Computed values

- NbCrLiO$_4$ in P4$_3$22, No. 95: DFT (r2SCAN) net magnetic moment 0.56 μB per atom